DFT results

Within r2SCAN ΔSCF, C on O's site next to interstitial H in alpha-Al2O3 [R-3c] (charge +1, atom: Al with 5 O at 1.83 to 2.01 Å, 1 H at 1.89 Å and 1 C at 2.10 Å, 1.9 Å from the defect) (remark: such values missed their lab check, which had only other elements) is found to have a core-level Al 2p binding-energy shift (relative to the perfect crystal) of 0.12 eV, an initial-state part of the Al 2p shift (relative to the perfect crystal) of 0.32 eV and a final-state (screening) part of the Al 2p shift (relative to the perfect crystal) of -0.20 eV.